{"compound": "Li2TiO3", "space_group": "C2/m", "system": "C2/m order with 39% unlike pairs", "method": "PBE", "ΔE vs. C2/c order [meV per atom]": 222.0}
{"compound": "Li₂HfO₃", "space_group": "Immm, orthorhombic", "method": "PBEsol", "ΔE vs. C2/c order [meV per atom]": 10.03}
{"compound": "Ta₃WC₄", "space_group": "P2/m, monoclinic", "method": "SevenNet-l3i5 (machine-learned potential)", "ΔE vs. C2/c order [meV per atom]": 0.622}
{"compound": "Ti₃CN₂", "space_group": "C2/m, monoclinic", "system": "Immm order", "method": "PBE", "remark": "doubtful: it includes the strain energy of another functional's geometry", "ΔE vs. C2/c order [meV per atom]": 1.452}